quartz-type boron orthophosphate (space group P3$_1$21); DFT (r2SCAN); nearest neighbours (B–O) 1.46 Å; nearest neighbours (P–O) 1.53 Å
Br2 Cu3 O4 Sr2 (space group I4/mmm); DFT (r2SCAN); nearest neighbours (Cu–O) 1.93 Å; nearest neighbours (Sr–O) 2.60 Å; nearest neighbours (Sr–Br) 3.18 Å
Ni2TaGa (space group Fm-3m); DFT (r2SCAN); nearest neighbours (Ni–Ga) 2.56 Å; nearest neighbours (Ni–Ta) 2.56 Å
Mg1 Ni1 O2 (space group R-3m); r2SCAN+U; nearest neighbours (Mg–O) 2.09 Å; nearest neighbours (Ni–O) 2.10 Å
ytterbium(II) oxide (YbO) (space group Fm-3m); DFT (r2SCAN); nearest neighbours (Yb–O) 2.39 Å
Gd1 K1 O12 P4 (space group C2/c); DFT (r2SCAN); nearest neighbours (P–O) 1.48 Å; nearest neighbours (Gd–O) 2.37 Å; nearest neighbours (K–O) 2.74 Å
Ag2 Ge1 Hg1 S3 Te1 (space group Cm); r2SCAN+rVV10; nearest neighbours (Ge–S) 2.22 Å; nearest neighbours (Ag–S) 2.50 Å; nearest neighbours (Ge–Te) 2.59 Å; nearest neighbours (Hg–S) 2.63 Å
Ba2 O9 P2 Te1 (space group P-1); DFT (r2SCAN); nearest neighbours (P–O) 1.51 Å; nearest neighbours (Te–O) 1.92 Å; nearest neighbours (Ba–O) 2.67 Å
O2 Rb1 Tl1 (space group R-3m); DFT (r2SCAN); nearest neighbours (Tl–O) 2.33 Å; nearest neighbours (Rb–O) 2.85 Å
CaCdGe (space group P-62m); DFT (r2SCAN); nearest neighbours (Cd–Ge) 2.77 Å; nearest neighbours (Ca–Ge) 3.06 Å
Np1 O5 Rb5 (space group C2/m); r2SCAN+rVV10; nearest neighbours (Np–O) 2.01 Å; nearest neighbours (Rb–O) 2.77 Å
germanium(IV) sulfate (Ge(SO$_4$)$_2$) (space group C2/c); r2SCAN+rVV10; nearest neighbours (S–O) 1.41 Å; nearest neighbours (Ge–O) 1.85 Å